First-principles data

| Crystal | Symmetry | System | Theory | Remark | Result |
|---|---|---|---|---|---|
| TaPd$_9$Zn$_2$ | P4/mmm | neutral Zn vacancy defect, vs. pure elements, 48 atoms/cell | r2SCAN+SOC | doubtful: it includes the strain energy of another functional's geometry | formation energy 2.60 eV |
| Y$_2$NiZn | - | film, in (110) orientation,, around 10 angstroms thick, outermost yttrium swapped out for lutetium | HSE06 hybrid DFT | - | DOS near E$_F$ (about ±0.2 eV) 0.542 states/eV per atom |
| Zn$_4$SSePo$_2$ | I$\bar{4}$2m | - | TASK | - | hole conductivity effective mass (directional harmonic mean) 0.224 m_0 |
| CaYAgCu | F$\bar{4}$3m | neutral Ca vacancy defect, 32-site supercell | r2SCAN meta-GGA | - | mean outward NN displacement Δr around the defect 0.072 Å; maximum host-atom displacement Δr$_{max}$ 0.126 Å |
| Sn2PtS5Se | Cm | sheet, 1 layer | r2SCAN+D3(BJ) | - | avg. NN distance r$_{NN}$ 2.473 Å; out-of-plane distance between the outermost atoms 2.984 Å; a-axis length 3.647 Å; b 18.84 Å |
| Ni8N | Fm-3m | - | HSE06 hybrid DFT | - | theoretical VBM–CBM gap 0.00 eV |
| SrAlSiH(11$\bar{2}$0) surface | P3m1 | t$_{film}$ = 16.8 Å | DFT (PBEsol) | - | surface energy 1.03 J m-2 |
| CaLaPd$_4$Ge$_2$ | P$\bar{6}$m2 | - | r2SCAN+SOC | - | DOS near E$_F$ (about ±0.2 eV) 0.543 states/eV per atom |
| Pd3Au12In | P4/mmm | neutral Pd vacancy (site 1 of 2), 32-atom cell, from the pure elements | MS1 | doubtful: it includes the strain energy of another functional's geometry | formation energy 0.83 eV |
| TiNi$_3$Al$_4$ | I4/mmm | - | HSEsol | - | DOS near E$_F$ (about ±0.2 eV) 0.325 states/eV per atom; near-E$_F$ spin polarization -27.56 %; largest on-site spin moment 0.975 μ_B |
| In$_7$P$_5$As$_2$ | I$\bar{4}$m2 | substitutional Pb on the In site (site 2 of 4), 1/14 substitution | r2SCAN+rVV10 | - | theoretical max. energy gap near E$_F$ 0.310 eV; theoretical HOMO-LUMO gap 0.000 eV |
| Ge$_2$AlTaO$_6$ | R3 | free-standing 2D crystal, 2L | rev-vdW-DF2 | doubtful | VBM depth below vacuum 5.66 eV |